DFT-PBEsol gives Ga2Al8P4Sb5As in C2 an electron effective mass of 0.17 m_e.